Computed values

compound & case & method & remark & segregation energy from substitutional solution in bulk molybdenum (negative when the solute is bound) [eV] \\
\hline
Au solute atom at the [1$\bar{1}$0]-axis Σ3 symmetric tilt CSL boundary on the (111) plane of bcc Mo & substituting on the most open Mo site, one solute atom per 0.69 nm² & DFT-r2SCAN & this method missed its lab check & -1.55 \\